Relaxed structures from a DFT study of these cases:
- bis(ethylcyclopentadienyl)ruthenium adsorbed on a full inhibitor layer of acetic acid (bound by AcOH + OH* → C2H3O2* + H2O; 3.8 per nm²) on a disordered RuO2 layer on Ru(0001), with 3.8 OH per nm² (a model of ruthenium's native oxide)
- the reaction Ru(EtCp)2 → C14H17Ru* + H* (by C-H scission; Ru(EtCp)2 = bis(ethylcyclopentadienyl)ruthenium) at a full inhibitor layer of acetic acid (bound by AcOH + OH* → C2H3O2* + H2O; 3.8 per nm²) on a disordered RuO2 layer on Ru(0001), with 3.8 OH per nm² (a model of ruthenium's native oxide)
- the reaction [C2H3O2]* + Ru(EtCp)2 → EtCp* + [C2H3O2]Ru(EtCp) (Ru(EtCp)2 = bis(ethylcyclopentadienyl)ruthenium) at a full inhibitor layer of acetic acid (bound by AcOH + OH* → C2H3O2* + H2O; 3.8 per nm²) on a disordered RuO2 layer on Ru(0001), with 3.8 OH per nm² (a model of ruthenium's native oxide)
- bis(ethylcyclopentadienyl)ruthenium adsorbed on a full inhibitor layer of acetic acid (bound by AcOH + OH* → C2H3O2* + H2O; 3.8 per nm²), less one molecule per cell, on a disordered RuO2 layer on Ru(0001), with 3.8 OH per nm² (a model of ruthenium's native oxide)
- the reaction Ru(EtCp)2 → C14H17Ru* + H* (by C-H scission; Ru(EtCp)2 = bis(ethylcyclopentadienyl)ruthenium) at a full inhibitor layer of acetic acid (bound by AcOH + OH* → C2H3O2* + H2O; 3.8 per nm²), less one molecule per cell, on a disordered RuO2 layer on Ru(0001), with 3.8 OH per nm² (a model of ruthenium's native oxide)
- the reaction O-H* + Ru(EtCp)2 → O-Ru(EtCp)* + EtCpH (Ru(EtCp)2 = bis(ethylcyclopentadienyl)ruthenium) at a full inhibitor layer of acetic acid (bound by AcOH + OH* → C2H3O2* + H2O; 3.8 per nm²), less one molecule per cell, on a disordered RuO2 layer on Ru(0001), with 3.8 OH per nm² (a model of ruthenium's native oxide)
- the reaction [C2H3O2]* + Ru(EtCp)2 → EtCp* + [C2H3O2]Ru(EtCp)* (Ru(EtCp)2 = bis(ethylcyclopentadienyl)ruthenium) at a full inhibitor layer of acetic acid (bound by AcOH + OH* → C2H3O2* + H2O; 3.8 per nm²), less one molecule per cell, on a disordered RuO2 layer on Ru(0001), with 3.8 OH per nm² (a model of ruthenium's native oxide)

They can include metastable forms and reference structures, such as a clean host or a free molecule. Learned potentials proposed many of the starting structures, and made any amorphous part.

A slab (C26H36O41Ru92, net moment 1.4 μB), relaxed in r2SCAN+rVV10 with the first 25 atoms held:
195
Lattice="13.485 0 0 -6.7425 11.6784 0 0 0 30" pbc="T T F"
Ru 1.348 0.779 6
Ru 4.045 0.779 6
Ru 6.742 0.779 6
Ru 9.439 0.779 6
Ru 12.136 0.779 6
Ru 0 3.114 6
Ru 2.697 3.114 6
Ru 5.394 3.114 6
Ru 8.091 3.114 6
Ru 10.788 3.114 6
Ru -1.349 5.45 6
Ru 1.348 5.45 6
Ru 4.045 5.45 6
Ru 6.742 5.45 6
Ru 9.439 5.45 6
Ru -2.697 7.786 6
Ru 0 7.786 6
Ru 2.697 7.786 6
Ru 5.394 7.786 6
Ru 8.091 7.786 6
Ru -4.046 10.121 6
Ru -1.349 10.121 6
Ru 1.348 10.121 6
Ru 4.045 10.121 6
Ru 6.742 10.121 6
Ru 5.381 1.564 8.032
Ru -1.356 3.9 8.049
Ru 1.356 3.896 8.028
Ru 6.746 3.861 8.034
Ru 9.421 3.875 8.017
Ru -2.666 6.238 8.021
Ru -0.015 6.242 8.036
Ru 2.723 6.235 8.045
Ru 5.385 6.238 8.039
Ru 8.091 6.266 8.015
Ru -4.045 8.542 8.029
Ru 6.739 8.547 8.026
Ru 1.352 8.57 8.038
Ru -5.376 10.913 8.033
Ru -2.697 10.899 8.048
Ru 5.382 10.916 8.049
Ru 0.01 1.541 8.057
Ru 8.101 1.548 8.081
Ru 10.773 1.539 8.071
Ru 2.687 1.557 8.091
Ru 4.054 3.893 8.069
Ru -1.341 8.58 8.076
Ru 4.08 8.585 8.081
Ru -0.023 10.878 8.07
Ru 2.702 10.887 8.097
Ru 6.784 5.418 9.999
Ru 9.455 5.447 9.988
Ru 1.346 5.521 10.034
Ru 6.788 10.228 10.03
Ru 6.685 0.751 10.107
Ru 5.447 3.07 10.144
Ru 10.74 3.1 10.052
Ru -0.027 3.184 10.055
Ru 4.093 5.456 10.136
Ru -2.699 7.775 10.112
Ru 0.008 7.785 10.132
Ru 2.772 7.775 10.111
Ru -4.043 10.105 10.068
Ru 1.307 0.812 10.205
Ru 4.055 0.867 10.181
Ru 9.425 0.862 10.225
Ru 12.165 0.864 10.178
Ru 8.084 3.017 10.18
Ru 2.64 3.151 10.169
Ru -1.309 5.444 10.182
Ru 5.426 7.689 10.207
Ru 8.166 7.811 10.165
Ru 1.234 10.024 10.157
Ru -1.363 10.098 10.243
Ru 4.221 10.058 10.249
O 2.605 10.747 11.364
O -0.678 4.124 11.773
O 8.975 2.124 11.923
O 6.938 5.093 11.901
O 9.595 5.06 11.858
O 1.241 5.93 12.019
O -2.448 10.115 12.042
O 6.612 0.67 12.058
O 11.993 1.24 12.144
O 4.072 1.254 12.125
O 2.211 3.347 12.083
O 3.027 7.851 12.1
O 1.244 1.04 12.194
O 5.591 7.417 12.216
O 8.419 7.699 12.224
O 5.001 10.017 12.153
Ru -3.962 11.496 12.237
O 4.094 5.243 12.285
Ru 6.73 8.951 12.286
Ru 6.469 11.421 12.254
Ru 4.094 3.19 12.443
Ru 1.765 9.27 12.633
Ru 7.011 2.545 12.657
Ru -2.138 5.388 12.702
Ru -0.193 7.352 12.658
Ru -2.929 8.115 12.654
O -5.455 10.321 12.726
Ru -0.598 10.526 12.823
Ru 0.782 4.312 13.118
Ru 8.278 5.814 13.106
Ru 5.793 5.782 13.268
Ru 2.705 6.366 13.263
O 5.653 3.639 13.477
O -1.281 8.656 13.527
O 8.205 3.906 13.69
O -3.367 6.516 13.724
O 11.044 3.73 13.783
O -0.51 5.706 13.762
O 1.326 7.739 13.813
O 0.947 10.405 13.83
Ru 11.926 1.985 14.032
Ru 9.53 2.478 13.951
O 0.135 2.788 14.011
O 10.374 0.831 14.238
O 7.712 1.507 14.318
O -3.679 11.468 14.272
O 6.175 11.637 14.33
O 3.425 2.968 14.545
O 7.176 6.484 14.454
O 4.323 6.56 14.539
O 6.183 9.401 14.494
O -1.432 11.466 14.474
O 2.122 4.794 14.68
C -2.605 11.636 14.915
C 5.914 10.526 14.958
C 2.908 3.883 15.194
H -4.664 8.751 15.212
C 7.228 1.552 15.594
H -1.998 8.81 15.719
C 4.273 7.132 15.761
H -2.567 5.387 15.867
O 6.426 2.367 15.964
O 9.636 2.742 15.963
H 8.789 0.177 16.122
O 11.839 2.325 16.054
O 3.329 7.817 16.075
H 4.234 11.001 16.11
C -4.192 8.954 16.163
H 0.416 11.233 16.246
C 4.001 0.448 16.322
H 4.077 1.532 16.272
H -0.164 5.215 16.325
H 8.271 5.287 16.305
C 5.257 10.662 16.293
C 7.778 0.435 16.431
H 6.293 7.398 16.367
C -2.788 8.986 16.436
H -0.494 6.93 16.491
C 10.716 2.54 16.594
H 5.717 5.764 16.584
H 3.034 0.157 16.725
C 3.123 3.984 16.671
C 5.423 6.812 16.668
C -3.048 5.492 16.828
H 5.226 9.709 16.812
H 4.814 0.082 16.941
H 4.116 3.618 16.928
H 5.765 11.43 16.879
H 2.97 5.008 17.005
C -0.108 6.056 17.019
C 9.028 5.449 17.059
H 2.374 3.355 17.162
H 0.944 6.243 17.237
C -4.878 9.226 17.386
H 7.731 0.711 17.483
H 7.537 9.263 17.516
Ru -3.676 7.408 17.607
H 5.14 7.056 17.69
C -2.597 9.281 17.828
H -0.546 8.794 18.04
C 10.632 2.472 18.084
C -2.382 5.72 18.077
H 10.427 1.43 18.349
C -0.9 5.782 18.292
H -0.911 10.476 18.328
H 9.818 3.095 18.447
C -3.899 9.428 18.409
H 11.579 2.763 18.533
C 8.807 5.657 18.453
C -1.277 9.457 18.511
H -0.567 4.829 18.726
H 7.847 5.684 18.947
C 10.083 5.829 19.08
H -0.684 6.541 19.051
H -4.109 9.644 19.445
C -1.322 9.216 20.015
H -3.23 6.005 20.132
H -1.741 8.232 20.236
H -0.323 9.273 20.449
H -1.943 9.96 20.518

A slab (C26H36O41Ru92, net moment 1.7 μB), relaxed in r2SCAN+rVV10 with the first 25 atoms held:
195
Lattice="13.485 0 0 -6.7425 11.6784 0 0 0 30" pbc="T T F"
Ru 1.348 0.779 6
Ru 4.045 0.779 6
Ru 6.742 0.779 6
Ru 9.439 0.779 6
Ru 12.136 0.779 6
Ru 0 3.114 6
Ru 2.697 3.114 6
Ru 5.394 3.114 6
Ru 8.091 3.114 6
Ru 10.788 3.114 6
Ru -1.349 5.45 6
Ru 1.348 5.45 6
Ru 4.045 5.45 6
Ru 6.742 5.45 6
Ru 9.439 5.45 6
Ru -2.697 7.786 6
Ru 0 7.786 6
Ru 2.697 7.786 6
Ru 5.394 7.786 6
Ru 8.091 7.786 6
Ru -4.046 10.121 6
Ru -1.349 10.121 6
Ru 1.348 10.121 6
Ru 4.045 10.121 6
Ru 6.742 10.121 6
Ru 5.381 1.565 8.032
Ru -1.356 3.9 8.05
Ru 1.356 3.896 8.028
Ru 6.745 3.861 8.034
Ru 9.421 3.875 8.016
Ru -2.665 6.238 8.02
Ru -0.015 6.242 8.036
Ru 2.723 6.235 8.044
Ru 5.384 6.238 8.039
Ru 8.092 6.267 8.015
Ru -4.044 8.542 8.029
Ru 6.74 8.547 8.025
Ru 1.352 8.57 8.038
Ru -5.376 10.914 8.032
Ru -2.697 10.899 8.048
Ru 5.381 10.916 8.048
Ru 0.011 1.54 8.059
Ru 8.101 1.549 8.081
Ru 10.773 1.539 8.071
Ru 2.686 1.556 8.091
Ru 4.054 3.893 8.069
Ru -1.342 8.58 8.076
Ru 4.08 8.586 8.082
Ru -0.023 10.879 8.071
Ru 2.701 10.887 8.097
Ru 6.784 5.419 9.999
Ru 9.456 5.447 9.988
Ru 1.347 5.521 10.033
Ru 6.787 10.226 10.028
Ru 6.686 0.751 10.108
Ru 5.448 3.07 10.144
Ru 10.739 3.1 10.052
Ru -0.027 3.184 10.055
Ru 4.094 5.457 10.136
Ru -2.698 7.775 10.113
Ru 0.008 7.785 10.132
Ru 2.772 7.775 10.11
Ru -4.044 10.107 10.066
Ru 1.308 0.809 10.214
Ru 4.055 0.868 10.182
Ru 9.426 0.863 10.224
Ru 12.163 0.865 10.178
Ru 8.083 3.017 10.18
Ru 2.639 3.15 10.169
Ru -1.307 5.444 10.184
Ru 5.428 7.692 10.206
Ru 8.167 7.812 10.165
Ru 1.234 10.024 10.158
Ru -1.364 10.098 10.244
Ru 4.221 10.06 10.249
O 2.605 10.748 11.365
O -0.678 4.129 11.772
O 8.978 2.125 11.922
O 6.939 5.099 11.902
O 9.595 5.065 11.859
O 1.243 5.933 12.019
O -2.445 10.117 12.044
O 6.614 0.671 12.059
O 11.997 1.242 12.143
O 4.074 1.257 12.125
O 2.213 3.352 12.083
O 3.027 7.855 12.099
O 1.249 1.046 12.201
O 5.593 7.421 12.218
O 8.42 7.7 12.226
O 5.005 10.023 12.152
Ru -3.957 11.497 12.238
O 4.097 5.246 12.284
Ru 6.732 8.954 12.287
Ru 6.476 11.425 12.253
Ru 4.095 3.193 12.441
Ru 1.767 9.274 12.635
Ru 7.013 2.545 12.656
Ru -2.138 5.392 12.703
Ru -0.189 7.356 12.658
Ru -2.929 8.116 12.656
O -5.45 10.322 12.726
Ru -0.597 10.528 12.825
Ru 0.783 4.316 13.117
Ru 8.278 5.816 13.109
Ru 5.795 5.785 13.269
Ru 2.707 6.371 13.262
O 5.656 3.64 13.474
O -1.28 8.657 13.528
O 8.205 3.907 13.689
O -3.367 6.519 13.728
O 11.044 3.733 13.783
O -0.508 5.71 13.761
O 1.329 7.742 13.814
O 0.948 10.407 13.834
Ru 11.926 1.988 14.03
Ru 9.531 2.48 13.951
O 0.134 2.793 14.012
O 10.376 0.833 14.238
O 7.714 1.508 14.319
O -3.678 11.467 14.274
O 6.174 11.637 14.327
O 3.428 2.971 14.544
O 7.176 6.482 14.458
O 4.324 6.563 14.54
O 6.19 9.401 14.489
O -1.431 11.466 14.478
O 2.124 4.796 14.679
C -2.604 11.635 14.918
C 5.916 10.525 14.954
C 2.913 3.887 15.192
H -4.703 8.771 15.25
C 7.229 1.554 15.594
C 4.286 7.17 15.744
H -2.026 8.797 15.695
H -2.591 5.378 15.869
O 6.426 2.369 15.963
O 9.636 2.743 15.962
O 3.364 7.895 16.034
H 8.798 0.192 16.133
O 11.839 2.326 16.054
H 4.2 10.87 16.094
C -4.206 8.963 16.192
H 0.429 11.233 16.239
C 3.998 0.447 16.325
H 4.075 1.531 16.275
H -0.191 5.162 16.315
H 8.251 5.29 16.328
C 5.255 10.655 16.287
C 7.781 0.44 16.432
H 6.299 7.418 16.381
C -2.797 8.978 16.431
H -0.504 6.882 16.463
C 10.715 2.539 16.594
H 5.706 5.788 16.588
H 3.029 0.157 16.724
C 3.131 3.992 16.668
C 5.42 6.838 16.668
C -3.065 5.486 16.833
H 5.319 9.726 16.846
H 5.679 11.496 16.835
H 4.809 0.08 16.947
H 4.12 3.617 16.928
H 2.989 5.019 16.998
C -0.122 6.01 16.998
C 9.014 5.45 17.075
H 2.375 3.375 17.163
H 0.934 6.189 17.205
C -4.859 9.241 17.431
H 7.723 0.713 17.484
Ru -3.674 7.406 17.621
H 7.56 9.297 17.588
H 5.124 7.085 17.686
C -2.568 9.269 17.818
H -0.521 8.748 17.991
C 10.628 2.465 18.083
C -2.387 5.706 18.077
H 10.416 1.424 18.343
C -0.904 5.757 18.282
H -0.851 10.44 18.262
H 9.818 3.091 18.447
C -3.854 9.431 18.429
H 11.576 2.748 18.535
C 8.805 5.654 18.472
C -1.231 9.431 18.469
H -0.575 4.806 18.723
H 7.85 5.679 18.974
H -0.674 6.523 19.029
C 10.087 5.818 19.089
H -4.035 9.654 19.469
C -1.247 9.213 19.976
H -3.217 5.983 20.141
H -1.679 8.241 20.223
H -0.237 9.256 20.386
H -1.841 9.977 20.481

A slab (C12H18O41Ru91, net moment 1.7 μB), relaxed in r2SCAN+rVV10 with the first 25 atoms held:
162
Lattice="13.485 0 0 -6.7425 11.6784 0 0 0 25" pbc="T T F"
Ru 1.348 0.779 6
Ru 4.045 0.779 6
Ru 6.742 0.779 6
Ru 9.439 0.779 6
Ru 12.136 0.779 6
Ru 0 3.114 6
Ru 2.697 3.114 6
Ru 5.394 3.114 6
Ru 8.091 3.114 6
Ru 10.788 3.114 6
Ru -1.349 5.45 6
Ru 1.348 5.45 6
Ru 4.045 5.45 6
Ru 6.742 5.45 6
Ru 9.439 5.45 6
Ru -2.697 7.786 6
Ru 0 7.786 6
Ru 2.697 7.786 6
Ru 5.394 7.786 6
Ru 8.091 7.786 6
Ru -4.046 10.121 6
Ru -1.349 10.121 6
Ru 1.348 10.121 6
Ru 4.045 10.121 6
Ru 6.742 10.121 6
Ru 5.38 1.564 8.033
Ru -1.356 3.899 8.049
Ru 1.355 3.894 8.026
Ru 6.746 3.86 8.034
Ru 9.421 3.874 8.016
Ru -2.667 6.239 8.018
Ru -0.015 6.242 8.034
Ru 2.723 6.236 8.043
Ru 5.385 6.238 8.038
Ru 8.092 6.267 8.014
Ru -4.045 8.543 8.031
Ru 6.739 8.548 8.025
Ru 1.352 8.571 8.04
Ru -5.377 10.913 8.032
Ru -2.697 10.899 8.048
Ru 0.01 1.54 8.06
Ru 8.101 1.549 8.083
Ru 10.773 1.539 8.072
Ru 2.687 1.556 8.091
Ru 4.055 3.892 8.067
Ru -1.342 8.579 8.076
Ru 4.079 8.586 8.083
Ru -0.022 10.878 8.071
Ru 2.701 10.887 8.098
Ru 5.381 10.917 8.05
Ru 6.785 5.421 9.996
Ru 9.456 5.449 9.986
Ru 1.347 5.521 10.028
Ru 6.786 10.229 10.031
Ru 6.686 0.749 10.11
Ru 5.451 3.068 10.143
Ru 10.741 3.1 10.053
Ru -0.027 3.185 10.055
Ru 4.095 5.454 10.133
Ru -2.698 7.774 10.115
Ru 0.006 7.784 10.131
Ru 2.772 7.773 10.111
Ru -4.045 10.109 10.065
Ru 1.309 0.808 10.21
Ru 4.055 0.866 10.184
Ru 9.425 0.862 10.227
Ru 12.162 0.866 10.184
Ru 8.083 3.015 10.185
Ru 2.643 3.151 10.165
Ru -1.307 5.446 10.174
Ru 5.425 7.69 10.208
Ru 8.164 7.813 10.166
Ru 1.234 10.022 10.162
Ru -1.364 10.096 10.241
Ru 4.22 10.059 10.25
O 2.607 10.746 11.366
O -0.673 4.156 11.763
O 8.965 2.107 11.938
O 6.936 5.119 11.897
O 9.595 5.089 11.859
O 1.235 5.942 12.008
O -2.435 10.116 12.041
O 6.611 0.662 12.062
O 4.074 1.246 12.131
O 2.214 3.353 12.075
O 3.026 7.837 12.102
O 1.251 1.037 12.2
O 11.979 1.234 12.159
O 5.587 7.421 12.222
O 8.416 7.707 12.228
O 4.998 10.02 12.155
Ru -3.957 11.487 12.245
O 4.096 5.235 12.275
Ru 6.726 8.956 12.286
Ru 6.467 11.424 12.256
Ru 4.094 3.181 12.442
Ru 1.778 9.263 12.642
Ru 7.007 2.537 12.655
Ru -2.136 5.423 12.697
Ru -0.195 7.367 12.667
Ru -2.928 8.125 12.661
O -5.459 10.322 12.721
Ru -0.584 10.517 12.824
Ru 0.788 4.328 13.109
Ru 8.269 5.829 13.112
Ru 5.787 5.783 13.268
Ru 2.702 6.347 13.256
O 5.654 3.643 13.47
O -1.285 8.66 13.544
O 11.049 3.745 13.714
O 8.194 3.914 13.657
O -3.372 6.528 13.731
O -0.503 5.718 13.764
O 1.331 7.73 13.814
O 0.963 10.407 13.831
Ru 11.926 2.014 14.031
Ru 9.53 2.522 13.953
O 0.14 2.801 13.985
O 10.379 0.893 14.33
O 7.727 1.535 14.334
O -3.665 11.362 14.287
O 6.171 11.67 14.323
O 3.423 2.888 14.513
O 4.302 6.549 14.531
O 7.165 6.474 14.466
O 6.196 9.437 14.502
O -1.417 11.431 14.484
O 2.152 4.745 14.678
C -2.593 11.5 14.94
C 5.944 10.562 14.972
C 2.876 3.775 15.179
C 7.241 1.564 15.606
C 4.279 7.3 15.656
O 3.417 8.129 15.819
O 9.669 3.056 15.911
O 6.357 2.303 15.953
O 11.852 2.531 16.025
H 8.925 0.36 16.185
H 4.317 10.382 16.285
C 5.363 10.693 16.342
H 0.613 11.266 16.297
C 4.016 0.072 16.414
H 6.257 7.506 16.365
C 7.889 0.526 16.472
C 10.782 2.992 16.514
H 5.593 5.911 16.645
H 12.171 0.042 16.695
H 2.993 0.343 16.66
H 4.713 0.858 16.703
C 2.976 3.759 16.669
C 5.349 6.973 16.652
H -2.45 10.834 16.942
H 3.876 3.232 16.977
H 5.869 10.009 17.022
H 2.095 3.237 17.053
H 2.95 4.776 17.057
H 7.797 0.813 17.518
H 5.022 7.298 17.637
C 10.828 3.507 17.918
H -2.181 4.49 17.896
H 9.825 3.606 18.322
H 11.44 2.854 18.537

A slab (C26H36O41Ru92, net moment 3.2 μB), relaxed in r2SCAN+rVV10 with the first 25 atoms held:
195
Lattice="13.485 0 0 -6.7425 11.6784 0 0 0 30" pbc="T T F"
Ru 1.348 0.779 6
Ru 4.045 0.779 6
Ru 6.742 0.779 6
Ru 9.439 0.779 6
Ru 12.136 0.779 6
Ru 0 3.114 6
Ru 2.697 3.114 6
Ru 5.394 3.114 6
Ru 8.091 3.114 6
Ru 10.788 3.114 6
Ru -1.349 5.45 6
Ru 1.348 5.45 6
Ru 4.045 5.45 6
Ru 6.742 5.45 6
Ru 9.439 5.45 6
Ru -2.697 7.786 6
Ru 0 7.786 6
Ru 2.697 7.786 6
Ru 5.394 7.786 6
Ru 8.091 7.786 6
Ru -4.046 10.121 6
Ru -1.349 10.121 6
Ru 1.348 10.121 6
Ru 4.045 10.121 6
Ru 6.742 10.121 6
Ru 5.38 1.566 8.031
Ru -1.359 3.899 8.042
Ru 1.357 3.894 8.023
Ru 6.746 3.862 8.035
Ru 9.417 3.873 8.018
Ru -2.664 6.248 8.022
Ru -0.015 6.241 8.024
Ru 2.722 6.236 8.038
Ru 5.387 6.24 8.041
Ru 8.089 6.271 8.025
Ru -4.044 8.542 8.034
Ru 6.743 8.545 8.029
Ru 1.351 8.572 8.034
Ru -5.373 10.911 8.032
Ru 5.378 10.917 8.045
Ru 0.011 1.534 8.054
Ru 10.771 1.538 8.071
Ru 2.687 1.556 8.092
Ru 8.101 1.551 8.084
Ru 4.054 3.891 8.067
Ru -1.351 8.584 8.082
Ru 4.082 8.586 8.077
Ru -2.696 10.897 8.053
Ru -0.03 10.877 8.072
Ru 2.698 10.889 8.097
Ru -0.03 3.182 10.039
Ru 6.779 5.427 10.01
Ru 1.342 5.52 10.018
Ru 9.45 5.459 9.987
Ru 6.784 10.227 10.023
Ru 6.683 0.752 10.105
Ru 5.443 3.07 10.144
Ru 10.744 3.103 10.05
Ru 4.089 5.457 10.125
Ru -2.689 7.756 10.118
Ru 0.001 7.789 10.122
Ru 2.772 7.777 10.099
Ru -4.041 10.108 10.075
Ru 1.311 0.802 10.211
Ru 4.053 0.859 10.182
Ru 9.424 0.863 10.228
Ru 12.162 0.863 10.174
Ru 8.077 3.015 10.196
Ru 2.637 3.15 10.169
Ru -1.32 5.441 10.174
Ru 5.419 7.693 10.212
Ru 8.188 7.815 10.214
Ru 1.227 10.023 10.158
Ru 4.216 10.063 10.239
Ru -1.383 10.094 10.287
O 2.602 10.747 11.356
O -0.671 4.073 11.753
O 9.517 5.051 11.85
O 8.971 2.116 11.933
O 6.92 5.199 11.918
O 1.226 5.909 11.997
O 6.618 0.684 12.056
O 11.983 1.234 12.141
O 4.068 1.262 12.118
O 2.203 3.346 12.081
O 3.006 7.845 12.084
O 4.992 10.03 12.128
O -2.43 10.126 12.132
O 1.24 1.042 12.193
O 5.555 7.442 12.239
Ru -3.957 11.5 12.247
O 4.094 5.243 12.254
O 8.407 7.724 12.311
Ru 6.724 8.953 12.276
Ru 6.465 11.423 12.252
Ru 4.088 3.195 12.436
Ru -0.216 7.342 12.602
Ru 1.758 9.265 12.627
Ru 7.011 2.548 12.666
Ru -2.167 5.337 12.65
O -5.467 10.333 12.748
Ru -0.571 10.551 12.841
Ru -2.932 8.187 12.968
Ru 0.755 4.295 13.104
Ru 8.297 5.813 13.133
Ru 2.678 6.361 13.244
Ru 5.732 5.799 13.272
O 5.653 3.643 13.459
O -1.145 8.679 13.567
O 8.192 3.896 13.72
O -0.552 5.69 13.705
O 11.024 3.698 13.756
O -3.368 6.396 13.756
O 1.305 7.722 13.788
O 0.994 10.441 13.825
Ru 11.908 1.961 14.025
Ru 9.513 2.457 13.957
O 0.118 2.776 14.013
O 10.363 0.808 14.247
O 7.7 1.497 14.34
O 6.115 11.576 14.348
O -3.673 11.664 14.274
O -1.417 11.575 14.443
O 3.433 3.056 14.55
O 6.022 9.343 14.457
O 4.265 6.548 14.564
O 7.119 6.477 14.624
O 2.064 4.831 14.68
H 7.065 7.443 14.706
C 4.164 0.141 14.883
C -3.329 8.843 14.914
C 5.768 10.478 14.931
H 7.943 9.075 15.019
C 2.834 3.915 15.202
C -4.596 9.088 15.524
C 7.252 1.599 15.622
H -2.362 5.09 15.759
C 4.162 7.025 15.816
H -1.275 8.972 15.824
C -2.343 9.075 15.943
O 6.534 2.486 16.003
O 9.64 2.714 15.976
H 8.436 5.023 16.011
H 3.975 10.477 16.014
O 11.846 2.323 16.053
H -0.339 6.904 16.127
O 3.24 7.738 16.135
H 8.757 0.187 16.189
H 4.339 1.776 16.152
C 5.042 10.575 16.232
H 0.371 11.268 16.239
C 4.087 0.726 16.257
H -0.007 5.205 16.398
C 7.738 0.456 16.464
H 5.636 5.598 16.522
C 10.73 2.558 16.598
C -2.927 5.448 16.606
H 3.085 0.614 16.662
C 2.913 3.939 16.697
C 9.131 5.438 16.722
Ru -3.616 7.512 16.71
H 5.226 11.538 16.704
C 5.228 6.576 16.778
H 6.059 7.285 16.759
H 4.836 0.279 16.9
C -0.01 6.186 16.879
C -4.403 9.531 16.869
H 5.319 9.746 16.882
H 3.888 3.597 17.038
H 2.147 3.257 17.079
H 2.687 4.936 17.067
H 1.016 6.44 17.144
C -2.996 9.515 17.147
H 7.66 0.719 17.517
H -5.185 9.82 17.557
C -2.371 6.053 17.774
H 4.8 6.576 17.78
C 8.791 6.052 17.959
C 10.674 2.604 18.093
C -0.919 6.205 18.1
H 7.793 6.198 18.344
H -1.679 10.734 18.311
H 10.436 1.598 18.449
H 9.889 3.283 18.417
C -2.325 9.861 18.447
H 11.64 2.898 18.498
C -3.475 6.44 18.602
H -0.775 7.128 18.67
H -1.65 9.047 18.723
H -0.633 5.394 18.784
H -3.916 11.017 19.363
H -3.39 6.945 19.554
C -3.301 10.141 19.581
H -3.973 9.295 19.74
H -2.768 10.333 20.514
